Calculated properties

RPBE//rev-vdW-DF2 predicts that the reaction Mo((CH3)3CN)2(N(CH3)2)2* → Mo((CH3)3CN)(N(CH3)2)2* + (CH3)3CN* on Mo(110) precovered with 2.3 (CH3)3CN per nm² (slab area 1.75 × 10⁻¹⁴ cm² per cell) has an E_TS relative to the gas-phase reactant of 5.00 eV and a ΔΔE_TS (covered − clean, each vs. gas phase) of 5.23 eV.
RPBE//rev-vdW-DF2 gives the reaction Ru(CH2CHCHCH2)(PhEt)* → Ru(cyclo[C(CHCH3)CHCHCHCHCH])(CH2CHCHCH2)* + H* on Ru(0001) precovered with 3.8 NH per nm² (1.59 nm² cell, PhEt: ethylbenzene) an E_TS relative to the gas-phase reactant of 1.25 eV and a ΔΔE_TS (covered − clean, each vs. gas phase) of 1.09 eV.